DFT results

formula	symmetry	system	functional	remark	result
MoP	#187	solute Ca atoms, chemical potentials bounded by the elemental phases or spontaneous vacancy formation, competing compounds not considered	RPBE on r²SCAN geometries	the same calculation in r2SCAN missed its lab check; this route is in doubt	activation energy for Mo-vacancy-mediated diffusion at equilibrium under Mo-rich conditions, referenced to the most stable site 5.56 eV; P-rich equilibrium activation enthalpy of diffusion via V_Mo, with its most stable site as the zero of energy 4.31 eV
Mo<sub>3</sub>Al	#223	solute La atoms, chemical potentials bounded by the elemental phases or spontaneous vacancy formation, competing compounds not considered	RPBE on r²SCAN geometries	the same calculation in r2SCAN missed its lab check	activation energy for Mo-vacancy-mediated diffusion at equilibrium under Mo-rich conditions, referenced to the most stable site 5.21 eV; Al-rich equilibrium activation enthalpy of diffusion via V_Mo, with its most stable site as the zero of energy 4.90 eV
MoC	#187	solute Sn atoms, chemical potentials bounded by the elemental phases or spontaneous vacancy formation, competing compounds not considered	optB86b-vdW on r²SCAN geometries	the same calculation in r2SCAN missed its lab check; this route is in doubt	activation energy for Mo-vacancy-mediated diffusion at equilibrium under Mo-rich conditions, referenced to the most stable site 8.78 eV; Mo-rich equilibrium activation enthalpy of diffusion via V_C, with its most stable site as the zero of energy 6.49 eV; C-rich equilibrium activation enthalpy of diffusion via V_Mo, with its most stable site as the zero of energy 8.33 eV; activation energy for C-vacancy-mediated diffusion at equilibrium under C-rich conditions, referenced to the most stable site 7.84 eV